r²SCAN-L gives ScHfAu4 (C2/m) a density of states within about 0.2 eV of the Fermi level of 0.227 states/eV per atom.
PBEsol predicts that Al5 Fe4 Pt1 (P4/mmm) has a density of states within about 0.2 eV of the Fermi level of 0.850 states/eV per atom, a spin polarisation near the Fermi level of -55.56 %, a largest spin moment on one atom of 0.777 μB, a magnetocrystalline anisotropy (positive for an easy axis) of 0.013 meV/atom, a magnetocrystalline anisotropy per volume (positive for an easy axis) of 0.167 MJ/m³ and an orbital moment of the most magnetic element of 0.033 μB.
SCAN predicts that Br6 Rb2 Ta1 (Fm-3m) has a density of states within about 0.2 eV of the Fermi level of 1.035 states/eV per atom.
WC predicts that Fe3Al2Si (P-3m1) (+2% biaxial strain in the (0001) plane) has a density of states within about 0.2 eV of the Fermi level of 0.986 states/eV per atom, a spin polarisation near the Fermi level of -26.55 % and a largest spin moment on one atom of 0.284 μB.
PBEsol predicts that ScPtAuCu (Pmmm) (+2.25% biaxial strain in the (001) plane, other dimensions held) has a density of states within about 0.2 eV of the Fermi level of 0.634 states/eV per atom, a mean Fermi velocity of 4.018 10⁵ m/s, an energy relative to the unstrained cell of 14.57 meV/atom and a mean in-plane stress, positive in tension of 7.160 GPa.
MS1 gives Sc2TlSe (R3m) a density of states within about 0.2 eV of the Fermi level of 0.620 states/eV per atom and a mean Fermi velocity of 3.625 10⁵ m/s.
v2-sregTM predicts that FeMn3Ni3 (R3m) (+0.8% uniaxial strain along [0001]) has a density of states within about 0.2 eV of the Fermi level of 1.524 states/eV per atom.
PBEsol+SOC gives Ba1 Co2 Ge1 (P6_3/mmc) a density of states within about 0.2 eV of the Fermi level of 1.329 states/eV per atom, a largest spin moment on one atom of 1.149 μB and a largest orbital moment on one atom, in size of 0.048 μB.
BLYP predicts that B2 Ca1 Se6 Y1 (R-3) (remark: doubtful: the average over energy may be far from the value at the Fermi level itself, and can even change the other way) has a density of states within about 0.2 eV of the Fermi level of 0.747 states/eV per atom.
PBEsol predicts that Al3 C2 Hf2 Ti1 (P3m1) has a density of states within about 0.2 eV of the Fermi level of 0.620 states/eV per atom.
optB88-vdW gives Al2 Pd1 (Fm-3m) (biaxially strained by -0.5% in the (110) plane) a density of states within about 0.2 eV of the Fermi level of 0.387 states/eV per atom and a mean Fermi velocity of 10.51 10⁵ m/s.
r2SCAN gives Co1 Ir2 Mo1 (Ama2) (+3% uniaxial deformation along [100]) a density of states within about 0.2 eV of the Fermi level of 0.547 states/eV per atom, a spin polarisation near the Fermi level of 1.57 %, a largest spin moment on one atom of 1.625 μB, an energy relative to the unstrained cell of 17.84 meV/atom and a uniaxial stress, positive in tension of 13.78 GPa.